First-principles data

1. LiNiPdO4 in Imma, No. 74: r2SCAN+U shortest Ni–O distance 1.91 Å, shortest Li–O distance 1.93 Å, shortest Pd–O distance 2.00 Å
2. Ti2Mn4Al3 in P-3m1, No. 164: r²SCAN shortest Mn–Al distance 2.55 Å, shortest Ti–Mn distance 2.61 Å